Computed values

HSE06 on r2SCAN+rVV10 geometries run on In-substituted polar orthorhombic HfO2 with In on 6.25% of cation sites and 1.56% of the O sites vacant to compensate it, zero stress, one Hf30In2O63 SQS supercell, coherent switching, oxygen moving across the cation planes, Pbcm pathway finished: calculated band gap (at the transition state) = 4.9 eV
PBE0-D3(BJ)/SMD//B3LYP-D4 run on the aqueous cleavage of the Ga-O bond of Ga(OH)2(H2O)-OZn(OH)(H2O)2 (a cluster model of an oxide of In, Ga, Zn or Sn, such as IGZO or ITO) by oxalic acid, 3 further explicit waters, etchant at 1 mol/L, a path on which the metal first binds the new group (remark: this method missed its lab check; the vibrations don't confirm a saddle; includes the metal's uptake of water; the metal may hold too few waters; forms with a further bridge, which can be much lower, were left out) finished: free energy of the Ga–O bond-forming transition state TS1 relative to the isolated reactants at 25 °C = -19.8 kJ/mol
HISS run on monoclinic HfO2 in P21/c, Sn on Hf's site next to a vacancy of O, on the O site with 3 Hf neighbours at a mean 2.08 Å, net spin 0 μB at charge +2 and 1 μB at charge +1, in a metastable form at charge +2 (remark: one charge is never the lowest (negative U); such values missed their lab check) finished: reorganisation energy λ for q = +2, starting at the q = +1 equilibrium geometry = 1.61 eV, S (q = +2, from the q = +1 geometry) = 50, ħΩ (charge +2, +2/+1 configuration coordinate) = 28 meV, reorganisation energy λ for q = +1, starting at the q = +2 equilibrium geometry = 1.58 eV, S (q = +1, from the q = +2 geometry) = 49, ħΩ (charge +1, +2/+1 configuration coordinate) = 28 meV
ωB97X-D3(BJ) run on gaseous cyclopentanone⁺, doublet, cation of: cyclopentanone finished: internuclear distance of the C–O bond = 1.188 angstrom, shortest distance between two bonded carbon atoms = 1.533 angstrom, longest bond distance R(C–C) = 1.551 angstrom, shortest C–H bond length = 1.100 angstrom, longest bonded C–H distance = 1.107 angstrom
r2SCAN+rVV10 + transition-state theory with a kT/h prefactor run on vacant O site near the boundary between non-crystalline SiO2 and non-crystalline InGaZnO4, 5.5 Å into the amorphous SiO2 from interface 1, total charge 0, reaction: Si-Si + H2 → Si-H + H-Si (remark: one path at one site in one model; may include a change elsewhere in the stack; not checked against measurements) finished: log10 kf (kf in s⁻¹, ZPE-corrected) at 125 °C = -15.9, log10 kf (kf in s⁻¹, ZPE-corrected) at 400 °C = -3.9, log10 kr (s⁻¹, ZPE-corrected, T = 125 °C) = -19.4, log10 kr (s⁻¹, ZPE-corrected, T = 400 °C) = -6.0
r2SCAN-D4//ωB97X-D3(BJ) run on SbBr2⁺ + NH2 + 2e⁻ channel in electron ionization of gas-phase SbBr2(NH2) (remark: not checked against measurements) finished: reaction threshold energy from thermochemistry at 0 K = 10.72 eV
r2SCAN+rVV10 run on amorphous SiO2 with one OH group per six Si atoms (Si36O75H6 model), reaction Si-O + HF → Si-F + H-O of one molecule with one Si-O bond, one bond chosen as representative, 1.62 Å long, coordination 4 O at the attacked Si and 2 Si at the leaving O, angle at that O 142° (remark: this method missed its lab check on reaction energies; the glass is a bond-switching model) finished: energy of reaction from the separated gas molecule and glass, negative when energetically favored = -0.18 eV
r²SCAN run on amorphous In-Ga-Zn oxide (In:Ga:Zn = 1:1:2), O atom (bonded to 1 In, 1 Ga and 2 Zn; 3.41 Å from the defect) at interstitial H (charge -1; as a hydroxyl; nearest metals Zn at 2.6 Å, Zn at 2.6 Å, Ga at 2.6 Å, Ga at 2.6 Å and In at 2.9 Å) (remark: not checked against measurements; a learned potential made the glass; metals trap two of the electrons, and in HSE06 such forms are almost never as stable as charge +1; includes a lasting rearrangement of the glass; without the cell's charged background, about 0.2 eV higher per unit of positive charge; with the core hole its sign may differ) finished: initial-state chemical shift of the O 1s binding energy from its mean in the defect-free film = -0.19 eV, O 1s BE shift (initial state only, same atom, defective minus pristine) = -0.09 eV
ωB97M-V//ωB97X-D3(BJ) run on the gas-phase dissociation 4-MeC6H4NH2⁺ → C7H8N⁺ (SMILES Cc1ccc([NH])cc1) + H, parent molecule: 4-methylaniline (remark: not checked against measurements) finished: ΔE of dissociation at 0 K = 4.09 eV
ωB97X-D3(BJ) run on gaseous RuCl2Br⁻, quintet, anion of: bromodichlororuthenium finished: harmonic frequency 1 of 6 (lowest to highest) = 56 cm^-1, harmonic frequency 2 of 6 (lowest to highest) = 65 cm^-1, harmonic frequency 3 of 6 (lowest to highest) = 79 cm^-1, harmonic frequency 4 of 6 (lowest to highest) = 220 cm^-1, harmonic frequency 5 of 6 (lowest to highest) = 308 cm^-1, harmonic frequency 6 of 6 (lowest to highest) = 322 cm^-1
harmonic transition-state theory on rev-vdW-DF2 run on SiCl2I2* → SiClI2* + Cl* on the Si-terminated (10-11) surface of hexagonal MoSi2 (remark: this method missed its lab check on barriers; the surface itself rearranges; an earlier saddle may be higher) finished: 300 °C reverse rate constant per site at unit coverages, log10(k/s⁻¹) = 0.2
r2SCAN+rVV10//rev-vdW-DF2 run on reaction Ru(C6H6)* + O* → Ru(cyclo[CCHCHCHCHCH])* + OH* on Ru(0001) (remark: this method puts whole depositions too far uphill) finished: ΔE of reaction with adsorbates at infinite separation = 0.47 eV
r2SCAN+rVV10 run on polar orthorhombic (Pca21) HfO2 with Y on 12.5% of the cation sites, Ce on 6.25% of the cation sites and compensating vacancies on 3.12% of the O sites, stress-free, one quasi-random Hf26Y4Ce2O62 cell, single domain, axis 1 the long one and 3 along the polarization as counted from fluorite (remark: not checked against measurements; the polar phase is strongly distorted) finished: elastic stiffness C44 = 71 GPa, elastic stiffness C55 = 64 GPa, elastic stiffness C66 = 72 GPa
scalar-relativistic CCSD(T) run on isolated neutral B–Os atom pair, collision: head-on, energy: CM frame, electronic state: lowest found (remark: not checked against measurements) finished: minimum interatomic separation R_min in a collision at 1000 eV = 0.4186 angstrom, minimum interatomic separation R_min in a collision at 3000 eV = 0.2738 angstrom
ωB97M-V/SMD//B3LYP-D4 run on rupture of the Si–O bond of Si(OSiH3)2F-OSiH3 (a molecular model of SiO2) on water attack assisted by 1,2-diaminoethane in aqueous medium, microsolvated by 3 extra waters, 1 mol/L etchant, associative route (remark: this method missed its lab check) finished: ΔG(separated reactants → reactant complex) at 25 °C = 35.2 kJ/mol, ΔG_TS1 referenced to the separate reactants (Si–O bond making and H transfer, T = 25 °C) = 40.1 kJ/mol, ΔG(INT1, adduct) at 25 °C relative to separated reactants = -7.0 kJ/mol, Gibbs free energy of the second intermediate (adduct) relative to the separated reactants at 25 °C = 18.9 kJ/mol, Gibbs free energy of TS3 (Si-O bond cleavage) relative to the separated reactants at 25 °C = 35.2 kJ/mol, product-complex free energy at 25 °C, referenced to the free reactants = 9.6 kJ/mol
r²SCAN run on monoclinic polymorph of HfO2 (P21/c) with 12.5% overall cation-site Si occupancy built up by filling adjacent cation layers in turn parallel to the bc plane of the polar phase, supercell of Hf28Si4O64, σij = 0 for all components (remark: not checked against measurements) finished: total energy difference with respect to the polar Pca2_1 polymorph = -38.8 meV per formula unit